DFT results

At the r2SCAN+rVV10 level, a vacuum-separated HfO₂ (001) slab containing 6 cation planes and constructed from the non-centrosymmetric orthorhombic structure (space group Pca2_1) (polar axis c, with 1 × (OH⁻ added on the positive face and H⁺ added on the negative face) per 26 Å² cell) (remark: not checked against measurements) shows a relative change in interlayer spacing from the bulk value for cation layers 1 and 2 (layer 1 at the positive face of the polarisation) of -4.0 %, a relative change in interlayer spacing from the bulk value for cation layers 2 and 3 (layer 1 at the positive face of the polarisation) of -0.6 %, a relative change in interlayer spacing from the bulk value for cation layers 3 and 4 (layer 1 at the positive face of the polarisation) of -0.5 %, a relative change in interlayer spacing from the bulk value for cation layers 4 and 5 (layer 1 at the positive face of the polarisation) of 0.4 % and a relative change in interlayer spacing from the bulk value for cation layers 5 and 6 (layer 1 at the positive face of the polarisation) of -1.3 %. According to r2SCAN+rVV10, a free-standing (110) film of 6 cation layers cut from tetragonal (P42/nmc) Hf0.5Zr0.5O2 (indexed on a 3.6 × 3.6 × 5.2 Å cell, Hf and Zr in alternate planes, with 1 × (O added as a peroxide) on each face per 26 Å² cell) (remark: not checked against measurements; it may have no barrier to the lower form; only metastable) has an expansion (+) or contraction (−) of the 1–2 cation layer spacing relative to bulk (numbering starts at the face with the higher vacuum level) of 1.4 %, an expansion (+) or contraction (−) of the 2–3 cation layer spacing relative to bulk (numbering starts at the face with the higher vacuum level) of 1.3 %, an expansion (+) or contraction (−) of the 3–4 cation layer spacing relative to bulk (numbering starts at the face with the higher vacuum level) of 0.3 %, an expansion (+) or contraction (−) of the 4–5 cation layer spacing relative to bulk (numbering starts at the face with the higher vacuum level) of 1.5 % and an expansion (+) or contraction (−) of the 5–6 cation layer spacing relative to bulk (numbering starts at the face with the higher vacuum level) of 1.4 %. According to r2SCAN+rVV10, a vacuum-separated ZrO₂ (011) slab containing 8 cation planes and constructed from the non-centrosymmetric orthorhombic structure (space group Pca2_1) (polar axis c, with 1 × (O replaced by N on the positive face and H⁺ added on the negative face) per 38 Å² cell) (remark: not checked against measurements) has a relative change in interlayer spacing from the bulk value for cation layers 1 and 2 (layer 1 at the positive face of the polarisation) of -28.5 %, a relative change in interlayer spacing from the bulk value for cation layers 2 and 3 (layer 1 at the positive face of the polarisation) of 12.7 %, a relative change in interlayer spacing from the bulk value for cation layers 3 and 4 (layer 1 at the positive face of the polarisation) of -3.7 %, a relative change in interlayer spacing from the bulk value for cation layers 4 and 5 (layer 1 at the positive face of the polarisation) of 2.8 %, a relative change in interlayer spacing from the bulk value for cation layers 5 and 6 (layer 1 at the positive face of the polarisation) of -2.5 % and a relative change in interlayer spacing from the bulk value for cation layers 6 and 7 (layer 1 at the positive face of the polarisation) of 4.8 %.